DFT results

Formula & Symmetry & Case & Theory & Remark & Result \\
\hline
the gas-phase dissociation GaCl(NH2)2 → GaCl(NH2) + NH2 & - & - & CCSD(T)//ωB97X-D3(BJ) & not checked against measurements & bond dissociation energy at 0 K 3.84 eV \\
polar orthorhombic (Pca21) Hf0.5Zr0.5O2 with Ca on 9.38% of the cation sites and compensating vacancies on 4.69% of the O sites & - & stress-free, one quasi-random Zr15Hf14Ca3O61 cell, uniform polarization reversal with the polar and spacer layers swapping roles & HSE06 on r2SCAN+rVV10 geometries & not checked against measurements; a more distorted form of the stress-free polar phase is lower; includes an atom's hop to another site & polarization switching barrier 9.3 meV per formula unit \\
freestanding (111)-oriented monoclinic HfO2 (P21/c) thin film with a thickness of 5 cation layers & - & with 2 H2O taken up on each face per 49 Å² cell & r2SCAN+rVV10 & not checked against measurements & ⟨d_M–OH⟩ for 1-coordinate surface OH 2.08 angstrom; mean Bader charge q_B of surface OH ligands bound to 1 metal centre -0.68 e; average metal–OH bond length of surface μ_2-OH 2.12 angstrom; average Bader charge of surface OH bonded to 2 cations -0.66 e; ⟨d_M–H2O⟩ for 1-coordinate surface H2O 2.19 angstrom; mean Bader charge q_B of surface H2O ligands bound to 1 metal centre 0.01 e \\
freestanding (-111)-oriented monoclinic ZrO2 (P21/c) thin film with a thickness of 5 cation layers & - & with 4 × (O added as a peroxide) on each face per 44 Å² cell & r2SCAN+rVV10 & not checked against measurements & mean bond length of peroxide O bound to 2 cations (at the surface) 2.17 Å; mean Bader charge of peroxide O bound to 2 cations (at the surface) -0.65 e; mean bond length of peroxide O bound to 3 cations (at the surface) 2.23 Å; mean Bader charge of peroxide O bound to 3 cations (at the surface) -0.74 e \\
orthorhombic LuZn2 & Imma, no. 74 & r2SCAN structure, axes a < b < c & LAK + Boltzmann transport with a constant mean free path & not checked against measurements & transverse orbital magnetoresistance Δρ/ρ at Bλ = 100 T nm (averaged over three axes) 0.96 %; transverse orbital magnetoresistance Δρ/ρ at Bλ = 1000 T nm (averaged over three axes) 26 %; ordinary (orbital) longitudinal magnetoresistance averaged over three axes at a field–mean-free-path product of 100 T nm 0.39 %; ordinary (orbital) longitudinal magnetoresistance averaged over three axes at a field–mean-free-path product of 1000 T nm 9.4 % \\
polar orthorhombic ZrO2 (space group Pca2_1) with 6.25% of the cations replaced by Y and 6.25% by Nb & - & (001) film at 0% biaxial strain, one quasi-random Zr28Y2Nb2O64 cell, single domain, axis 1 the long one and 3 along the polarization as counted from fluorite & r2SCAN+rVV10 & not checked against measurements & d33,eff of a clamped film along the film normal -4.81 pm/V \\
H-adsorbed wurtzite ZnO(10-10) (1.5 atoms/nm², initially bare) & - & 1.34 nm² cell & r2SCAN+rVV10 & from a provisional projection & arithmetic mean of the H-O ICOHP over added H atoms bonded to 1 O -9.34 eV; mean hydrogen–oxygen bond order (ICOBI) for added hydrogen bound to 1 O 0.80 \\
HfSiO4 & I41/amd & P on Si's site & DD-RSH-CAM & this method missed its lab check & transition level ε(+/-) measured from the VBM 6.94 eV; transition level ε(+/-) measured down from the CBM 1.92 eV \\
AlH(CH3)2Cl* dissociation into AlH(CH3)Cl* and CH3* on the Al/Rh-terminated RhAl(110) surface & - & - & harmonic transition-state theory on optB88-vdW//rev-vdW-DF2 & the same calculation in rev-vdW-DF2 missed its lab check on barriers; only an estimate, as no saddle converged & log10 k_b (s⁻¹ per site, unit coverages) at 300 °C 11.2 \\
3C-silicon carbide & F-43m, no. 216 & substitutional Hf on the C site (Hf_C) & hybrid DFT (HSE06) & spin-orbit coupling matters here, and is left out; less sure for a partly filled d or f shell; a charge may not be stable & transition level ε(+/0) measured from the VBM 1.70 eV; transition level ε(+/0) measured down from the CBM 0.52 eV \\
rutile TiO2 supercell (8 formula units) containing 1 oxygen vacancy and 2 Y substituting for Ti & - & lowest arrangement found, (001) film at -2% biaxial strain, space group Imm2, the ideal rutile cell's axes a ≤ b & r2SCAN+rVV10 & not checked against measurements; undoped rutile TiO2 comes out much too soft; includes local shifts around the defects & average polar displacement of Ti along a 0.082 angstrom; polar displacement parallel to b averaged over titanium sites 0.082 angstrom; site-averaged Ti polar displacement δ_c 0.000 angstrom; polarization estimated from nominal ionic charges 12.0 μC/cm2 \\
amorphous SiO2 with one OH group to six Si (modelled as Si36O75H6) & - & reaction Si-O + H2O → Si-OH + H-O of one molecule with one Si-O bond, at one 1.61 Å bond picked as typical, with the attacked Si bonded to 4 O, and the leaving O to 2 Si at an angle of 171° to the bond & transition-state theory on r2SCAN+rVV10 & not checked against measurements; the glass is a bond-switching model; rough, as the saddle's unstable mode wasn't resolved; no tunnelling or back reaction & log10 prefactor (s⁻¹, incl. ZPE term, 900 °C) 12.4 \\
gas-phase reaction MoH2Cp2 + Si(OH)(OSiH3)3 → MoHCp2(OH) + SiH(OSiH3)3 & - & second reactant: a molecular model of a lone silanol; surface modeled: silica & PBE0-D3(BJ)//ωB97X-D3(BJ) & not checked against measurements & 298 K reaction enthalpy 146.9 kJ mol⁻¹ \\
a-In–Ga–Zn–O with cation ratio In:Ga:Zn = 1:3:6 & - & O atom (neighbours Ga at 1.79 Å (which has 4 O), Zn at 1.97 Å (4 O), Zn at 1.97 Å (5 O); 2.46 Å from the defect) at interstitial H (charge 0; as H on metal; nearest metals Ga at 1.8 Å, Ga at 2.5 Å, Zn at 2.7 Å, Zn at 3.1 Å and Zn at 3.3 Å) & LAK on r2SCAN geometries & a learned potential made the glass; this form is never the stable one in HSE06 & s-projected atomic spin population (PAW sphere) 0.002 electrons; atomic p spin population (PAW sphere) 0.063 electrons \\
gas-phase dissociation SiH3Me → SiH2Me + H & - & - & ωB97M-V//ωB97X-D3(BJ) & not checked against measurements & bond dissociation energy at 0 K 3.96 eV \\
mono-Cl-terminated Si(100)-(2×1) (one Cl bonded to each dimer atom) & - & etch step (*Si)SiCl3 + HCl(g) → *SiH + SiCl4(g) (HCl breaking the last Si-Si back bond; once the site has reacted with 2 HCl), 1.18 nm² cell & rev-vdW-DF2//r2SCAN+rVV10 & not checked against measurements; includes the strain of a crowded layer; other bonds change too & energy of the separated products relative to the separated reactants -1.44 eV; ΔE from separated reactants to adsorbed products, prior to desorption -1.82 eV; desorption energy of the volatile product 0.38 eV \\